| Crystal | Space group | System | Functional | Remark | Result |
|---|---|---|---|---|---|
| RuIrO4 | I41md | - | LDA | - | density of states N(E) averaged over approximately E_F ± 0.4 eV 0.488 states/eV per atom |
| YClBr2 | C2/m | Te substituting for Br, 1 in 16 | GW (G0W0@r2SCAN) | doubtful | theoretical largest energy gap near the Fermi level 2.966 eV |